Simulation summary

Compound & System & Theory & Remark & Result \\
\hline
interstitial O in amorphous InGaZnO4 of low density (5.24 g/cm³) & at a site where it rests at charge 0 as a peroxide ion, with O bonded to Ga at 1.93 Å, In at 2.14 Å, and O bonded to In at 2.24 Å, Zn at 2.31 Å, In at 2.31 Å & DD-PBE0 & a learned potential made the glass; not checked against measurements, and a related check on crystals missed; one site in one model & transition level below conduction band (0/-2) 1.26 eV; transition level above valence band (0/-2) 2.40 eV \\
an O vacancy in amorphous In-Ga-Zn oxide (In:Ga:Zn = 2:1:3) & mean over 4 sites with 2 In + 1 Zn around the O site & HSE06 & a learned potential made the glass; not checked against measurements; the RPA puts such levels lower in energy; leaves out sites that trap nothing; some of its traps are shallow in r2SCAN, and may ionise in a larger cell & transition level below conduction band (+2/0) -0.01 eV; transition level below conduction band (+2/0, after any downhill hop at each charge) -0.19 eV; transition level below conduction band (+2/0, with both charges kept at one site) -0.01 eV \\